Task: estimate the LAK on r2SCAN geometries result for an In atom (bonded to 4 O and 1 H; to 4 O without the defect; 2.17 Å from the defect) at interstitial H (charge -1; as H on metal; nearest metals In at 1.8 Å, Zn at 2.0 Å, In at 2.2 Å, In at 2.7 Å and Zn at 2.8 Å) in a-InGaZnO4 (remark: such values missed their lab check, which had only other elements; a learned potential made the glass; usually not the lowest form at this charge; the sign means little, as η is near 1).
Answer: C_Q(¹¹⁵In) -279 MHz